Q: What does CCSD(T)//ωB97X-D3(BJ) give for the gas-phase dissociative electron attachment e⁻ + SnCp(OH) → SnCp⁻ (rearranged) + OH (remark: not checked against measurements)?
A: The thermochemical threshold energy at 0 K is 3.23 eV.

Q: What does ωB97M-V/C-PCM//B3LYP-D4 give for HF/HCl-induced Si–O scission in SiF3-OSiH3 (a cluster mimicking SiO2) in aqueous medium (3 further explicit waters, etchant at 1 mol/L, its parts already together, associative path) (remark: this method missed its lab check)?
A: The Gibbs energy of the product complex relative to the separated reactants (25 °C) is 34.4 kJ/mol.

Task: estimate the HSE result for wurtzite Al0.75Sc0.25N with Zn on 2.08% of the cation sites and Zr on 2.08% of the cation sites (stress-free, one quasi-random Al34Sc12ZrZnN48 cell).
Answer: static permittivity perpendicular to c (at fixed strain) 9.14 and static permittivity along c (at fixed strain) 12.23

Task: estimate the PBE0-D3(BJ) result for the gas-phase reaction SnH3(SiH3) → SnH2 + SiH4 (remark: not checked against measurements).
Answer: activation enthalpy at 298 K (one step) 135.2 kJ/mol and activation entropy at 298 K and 1 bar (one step) 3 J/(mol K)

Q: What does B2GP-PLYP-D3(BJ)//ωB97X-D3(BJ) give for the gas-phase dissociative electron attachment e⁻ + HfCpBr2 → HfBr2 + Cp⁻ (remark: not checked against measurements)?
A: The thermochemical threshold energy at 0 K is 3.00 eV.

Task: estimate the rev-vdW-DF2//r2SCAN+rVV10 result for the reaction Zr* + 4 F* + 4 SiCl4(g) → Zr vacancy + ZrCl4(g) + 4 SiFCl3(g) at a top Zr atom (originally bonded to 6 F) on β-ZrF4(100) (1.54 nm² cell) (remark: r2SCAN+rVV10 missed its lab check on which materials etch).
Answer: overall reaction energy per atom removed 1.53 eV

Q: What does r2SCAN+rVV10 give for polar orthorhombic (Pca21) Hf0.5Zr0.5O2 with Ca on 3.12% of the cation sites and compensating vacancies on 1.56% of the O sites ((111) film at +2% biaxial strain, one quasi-random Zr16Hf15CaO63 cell)?
A: The density is 7.816 g/cm³ and the effective polar phonon frequency is 280 cm-1.

Q: What does optB88-vdW//rev-vdW-DF2 give for the reaction Mo(Cp)* → Mo* + (Cp)* on Si-terminated hexagonal MoSi2(10-11) (remark: this method puts whole depositions too far uphill)?
A: The reaction energy (each species adsorbed separately) is 2.08 eV.